Computed values

Hf2ZrGeO8 in P2/m, No. 10, biaxial ε∥ = -1.5%, (001) plane
functional: PBEsol
effective mass of electrons: 0.54 m_0

Ca2SnO4 (calcium orthostannate) in Pbam, No. 55, same cell size and shape as Ca2PbO4
functional: SCAN
effective mass of electrons: 0.37 m_0

TiSi2O6 in C222, No. 21
functional: PBEsol
remark: doubtful
effective mass of electrons: 3.17 m_0

Cs2LiGaH4F2 in C2/m, No. 12
functional: GLLB-SC
effective mass of electrons: 0.68 m_0